Computed values

Q: What does r²SCAN+U give for monoclinic CaCu₃SnTc₃O₁₂ (P2₁/m)?
A: The magnetization allowing for noncollinear spins is 0.10 T and the net magnetisation per magnetic atom with non-collinear spins allowed is 0.29 μB.

Task: estimate the r2SCAN meta-GGA result for orthorhombic W₃CrPt₈ (Cmmm).
Answer: shear modulus 135 GPa and Young's modulus 351 GPa